Simulation summary

diamond (carbon), Be$_\text{C}$-Be$_\text{C}$ pair, charge 0, spin 1, about C3v symmetry, nucleus: C with 4 C at 1.52 to 1.55 Å, 1.52 Å from the atom with the most spin, mean of 6 alike by r2SCAN on HSE06 geometries → integrated spin magnetization in the atom's Voronoi volume 0.017 electrons
alpha-quartz silicon dioxide (space group P3$_2$21), N$_\text{O}$-N$_\text{O}$ pair, minimum-energy configuration at every charge state by HSE06 (remark: the supercell may bias an open shell's anisotropy; depends on the cell's size; not checked against measurements) → biaxial strain coefficient of the formation energy ((001) plane, tensile strain positive) in charge state +1, Fermi energy at the valence-band maximum 176 meV/%, dE_f/dε for uniaxial stress ∥ [100] (ε > 0 in tension, q = +1, E$_F$ = E$_{VBM}$, min. over orientations) 13 meV/%, max ∂E$_{form}$/∂ε for [100] uniaxial stress, tension positive, maximum taken over orientations, charge state q = +1, ε$_F$ = VBM 171 meV/%
reaction SiH$_3$CH$_3$* → SiH$_2$CH$_3$* + H* on Si-terminated CoSi$_2$(111) precovered with 3.4 acac per nm², 1.49 nm² cell, acac: acetylacetonate by optB88-vdW//rev-vdW-DF2 (remark: the same calculation in rev-vdW-DF2 missed its lab check on clean surfaces' barriers; the surface itself rearranges; the layer has a lower arrangement that the search missed; the reactant is unbound in this method, so this means little) → reaction barrier measured from the adsorbed reactant 0.71 eV
O vacancy with added F near the amorphous HfO$_2$/amorphous SiO$_2$ interface, z = 1.5 Å into amorphous SiO$_2$, with z = 0 at interface 1 by HSE06 (remark: one site in one model; this method missed its lab check) → (+1/-1) charge transition level above the a-HfO$_2$ VBM 4.76 eV